Simulation summary

crystal & symmetry & method & remark & SiTeI–GeTeI mixing energy (C2/m endmembers as reference) [meV atom⁻¹] \\
\hline
ordered Si$_{0.25}$Ge$_{0.75}$TeI & P1 & LDA & doubtful: it includes the strain energy of another functional's geometry & 1.865 \\
ordered Si$_{0.5}$Ge$_{0.5}$TeI & P$\bar{1}$ & HSE06+D3(BJ) & doubtful: it includes the strain energy of another functional's geometry & 0.042 \\
ordered Si$_{0.75}$Ge$_{0.25}$TeI & P1 & HSE12s & doubtful: it includes the strain energy of another functional's geometry & 0.873 \\